DFT results

Si(100)(2×1) with H–Si–Si–H dimers after taking up 2.5 × 10¹⁴ HCl/cm², recoil ejection of H from the surface, H knocked outward at 0° to the surface normal, starting 0.32 Å below the highest atom, 1 H-Si bond to the substrate, 1.18 nm² supercell at 0 K by r2SCAN+rVV10 on r2SCAN geometries (remark: the same calculation in r2SCAN missed its lab check on differences between elements' cohesive energies) → E_removal (neutral H to infinite separation, unrelaxed) 3.73 eV
InGaZnO₄ with an amorphous structure, O atom (neighbours Ga at 1.85 Å (which has 4 O), In at 2.18 Å (6 O), In at 2.26 Å (6 O), In at 2.64 Å (4 O); 2.97 Å from the defect) at an O vacancy (charge +1; the missing O was bonded to 2 In and 1 Ga; nearest metals In at 1.9 Å, In at 2.0 Å, Ga at 2.6 Å, Ga at 2.7 Å and In at 3.5 Å) by HSE06 on r2SCAN geometries (remark: not checked against measurements; a learned potential made the glass) → isotropic component of the ¹⁷O hyperfine tensor -39.4 MHz, ¹⁷O HFC tensor principal value of least magnitude -32.2 MHz, principal ¹⁷O hyperfine coupling constant of intermediate magnitude -32.3 MHz, largest-magnitude principal component of the oxygen-17 hyperfine interaction -53.7 MHz